Calculated properties

[r²SCAN] gallium monoarsenide [No. 216], interstitial Li at the As core of the perfect 60° dislocation, Burgers vector 1/2⟨110⟩, line along ⟨110⟩, glide plane (111), core structure: glide set, with a 5/7 ring and a single period, one defect per 16.0 Å of line (remark: this method missed its lab check in Si; includes the potential of a charged line, which depends on the cell): E_b to the dislocation (E_b > 0 attractive), E_F − E_VBM = 0.16 eV = 0.65 eV, E_b to the dislocation (E_b > 0 attractive), E_F − E_VBM = 0.72 eV = 0.65 eV
[HSE06 on r2SCAN geometries] elemental silicon [No. 227], Fe on Si's site at the 90° Shockley partial, Burgers vector 1/6⟨112⟩, line along ⟨110⟩, glide plane (111), core structure: glide set, with the single-period reconstruction, one defect per 15.4 Å of line (remark: the same calculation in r2SCAN missed its lab check): segregation energy from the bulk (charge state -1) to the dislocation core (charge state 0), Fermi level at mid-gap, sign chosen so that positive means attraction = 1.30 eV, binding energy to the dislocation in charge state 0 (positive = attractive) = 1.47 eV, binding energy to the dislocation in charge state -1 (positive = attractive) = 1.20 eV